CdZn7S6Te2 in P3m1, #156, V_S× (site 3 of 6), 48-atom cell, from the pure elements | r2SCAN+rVV10+SOC (remark: doubtful: it includes the strain energy of another functional's geometry) | E_f: 4.11 eV
Tl2GeF6 in Fm-3m, #225 | r2SCAN-L | reciprocal of the direction-averaged inverse hole effective mass: 1.332 m0
CaMgV4O10 in Amm2, #38 | r2SCAN meta-GGA | E_f: -2.78 eV per atom
Cd4As5P3 in P1, #1 | r2SCAN meta-GGA | E_f: -0.14 eV per atom